Calculated properties

Calculations on atomic I adsorbed on Ni/Si-terminated NiSi(010) (axes b < a < c) with detailed balance with unit sticking on r2SCAN+rVV10//rev-vdW-DF2 (remark: the same calculation in rev-vdW-DF2 missed its lab check on binding energies) yield a log10 of the desorption rate constant in s⁻¹ (200 °C) of -15.7, a log10 of the desorption rate constant in s⁻¹ (300 °C) of -10.6 and a log10 of the desorption rate constant in s⁻¹ (400 °C) of -6.9.

With detailed balance with unit sticking on r2SCAN+rVV10//rev-vdW-DF2, we obtain for MoOCl adsorbed on Mo/Si-terminated tetragonal MoSi2(110) (remark: the same calculation in rev-vdW-DF2 missed its lab check on binding energies) a log10 of the desorption rate constant in s⁻¹ (200 °C) of -37.3, a log10 of the desorption rate constant in s⁻¹ (300 °C) of -27.6 and a log10 of the desorption rate constant in s⁻¹ (400 °C) of -20.7.

Calculations on 1,3-cyclohexadiene on the Cu(111) surface (chd: 1,3-cyclohexadiene) with detailed balance with unit sticking on rev-vdW-DF2 (remark: this method missed its lab check on binding energies) yield a log10 of the desorption rate constant in s⁻¹ (200 °C) of 9.4, a log10 of the desorption rate constant in s⁻¹ (300 °C) of 10.6 and a log10 of the desorption rate constant in s⁻¹ (400 °C) of 11.4.

With detailed balance with unit sticking on r2SCAN+rVV10//rev-vdW-DF2, we obtain for BH3 on Rh(211) (remark: the same calculation in rev-vdW-DF2 missed its lab check on binding energies; the slab's lower magnetic state isn't used) a log10 of the desorption rate constant in s⁻¹ (200 °C) of -16.0, a log10 of the desorption rate constant in s⁻¹ (300 °C) of -10.3 and a log10 of the desorption rate constant in s⁻¹ (400 °C) of -6.3.

Calculations on NiCp(NO) adsorbed on Si-terminated NiSi2(111) with detailed balance with unit sticking on rev-vdW-DF2 (remark: this method missed its lab check on binding energies) yield a log10 of the desorption rate constant in s⁻¹ (200 °C) of 1.3, a log10 of the desorption rate constant in s⁻¹ (300 °C) of 4.1 and a log10 of the desorption rate constant in s⁻¹ (400 °C) of 6.0.

With detailed balance with unit sticking on r2SCAN+rVV10//rev-vdW-DF2, we obtain for N2O on W(110) (remark: the same calculation in rev-vdW-DF2 missed its lab check on binding energies; some starts fell apart, so it may be short-lived) a log10 of the desorption rate constant in s⁻¹ (200 °C) of 7.4, a log10 of the desorption rate constant in s⁻¹ (300 °C) of 8.7 and a log10 of the desorption rate constant in s⁻¹ (400 °C) of 9.6.

With detailed balance with unit sticking on r2SCAN+rVV10//rev-vdW-DF2, we obtain for CH3OH adsorbed on Mo(110) (remark: the same calculation in rev-vdW-DF2 missed its lab check on binding energies) a log10 of the desorption rate constant in s⁻¹ (200 °C) of 6.4, a log10 of the desorption rate constant in s⁻¹ (300 °C) of 8.0 and a log10 of the desorption rate constant in s⁻¹ (400 °C) of 9.1.

Calculations on PtCl2* on Si-terminated PtSi(011) (setting with b < a < c) with detailed balance with unit sticking on rev-vdW-DF2 (remark: this method missed its lab check on binding energies) yield a log10 of the desorption rate constant in s⁻¹ (200 °C) of -29.9, a log10 of the desorption rate constant in s⁻¹ (300 °C) of -21.9 and a log10 of the desorption rate constant in s⁻¹ (400 °C) of -16.3.

With detailed balance with unit sticking on optB88-vdW//rev-vdW-DF2, we obtain for Al(N(CH3)2)2(EtCp) adsorbed on Al/Ir-terminated IrAl(110) (remark: the same calculation in rev-vdW-DF2 missed its lab check on binding energies) a log10 of the desorption rate constant in s⁻¹ (200 °C) of -13.8, a log10 of the desorption rate constant in s⁻¹ (300 °C) of -7.6 and a log10 of the desorption rate constant in s⁻¹ (400 °C) of -3.3.

With detailed balance with unit sticking on r2SCAN+rVV10//rev-vdW-DF2, we obtain for CH3CCH adsorbed on the Mo/N-terminated (001) surface of β-Mo2N (remark: the same calculation in rev-vdW-DF2 missed its lab check on binding energies) a log10 of the desorption rate constant in s⁻¹ (200 °C) of -14.0, a log10 of the desorption rate constant in s⁻¹ (300 °C) of -8.4 and a log10 of the desorption rate constant in s⁻¹ (400 °C) of -4.6.

With detailed balance with unit sticking on optB88-vdW//rev-vdW-DF2, we obtain for SiH3N(CH3)2* on Si-terminated IrSi(011) (setting with b < a < c) (remark: the same calculation in rev-vdW-DF2 missed its lab check on binding energies; a pose with a barely broken bond is lower; some starts fell apart, so it may be short-lived) a log10 of the desorption rate constant in s⁻¹ (200 °C) of 2.9, a log10 of the desorption rate constant in s⁻¹ (300 °C) of 5.5 and a log10 of the desorption rate constant in s⁻¹ (400 °C) of 7.2.

Calculations on surface-bound C6H6 on silicon-terminated C54-TiSi2(111) with detailed balance with unit sticking on r2SCAN+rVV10//rev-vdW-DF2 (remark: the same calculation in rev-vdW-DF2 missed its lab check on binding energies) yield a log10 of the desorption rate constant in s⁻¹ (200 °C) of 10.5, a log10 of the desorption rate constant in s⁻¹ (300 °C) of 11.2 and a log10 of the desorption rate constant in s⁻¹ (400 °C) of 11.7.